Simulation summary

According to DFT (LDA), Al2BNP2 (space group Cm) has a cell volume per atom of 13.5 Å³ per atom.
At the DFT-r2SCAN level, Pb5S4Te (space group R-3m) shows a cell volume per atom of 28.1 Å³ per atom.
According to HSE12s+SOC, Ba2TlSbO6 (space group I4/m) (at 4 GPa) has a cell volume per atom of 14.1 Å³ per atom.
According to DFT-HSE06, CaSn4 (space group I4/mmm, No. 139) has a cell volume per atom of 30.6 Å³ per atom.
According to MACE-MPA-0 (machine-learned potential), Si7C (space group Amm2) has a cell volume per atom of 17.7 Å³ per atom.
According to MS-B86bl, W2IrCo (space group I4/mmm, No. 139) has a cell volume per atom of 13.8 Å³ per atom.
At the DFT-r2SCAN level, Ag4SiGeSe6 (space group Cm) shows a cell volume per atom of 25.2 Å³ per atom.
At the PET-MAD-S 1.6 (machine-learned potential) level, SrCa3Te2S2 (space group Cmmm, No. 65) shows a cell volume per atom of 29.0 Å³ per atom.